## CaEu2Cl2F4 [I4/mmm]
DFT-r2SCAN results
crystal density: 5.22 g cm⁻³
E_compound − E_competing phases: 9 meV per atom
atomization energy per atom: 5.14 eV per atom

## BaMg₄GeAs₂ [P6₃/mmc, No. 194]
r²SCAN+rVV10 results
crystal density: 3.84 g cm⁻³
E_compound − E_competing phases: 9 meV per atom
atomization energy per atom: 3.30 eV per atom

## FeCl₃ (ferric chloride) [C2/m, No. 12]
DFT-r2SCAN results
crystal density: 2.66 g cm⁻³
E_compound − E_competing phases: 36 meV per atom
atomization energy per atom: 3.20 eV per atom
lab value: FeCl3 (R-3): density 2.898 g/cm³ (298 K), cohesive energy 1180.8 kJ/mol (298 K)

## Ca₂Mn₂CoAs₃ [Cmcm, No. 63]
DFT-r2SCAN results
crystal density: 4.68 g cm⁻³
E_compound − E_competing phases: 82 meV per atom
atomization energy per atom: 3.81 eV per atom
density of states at the Fermi level: 0.14 per eV per atom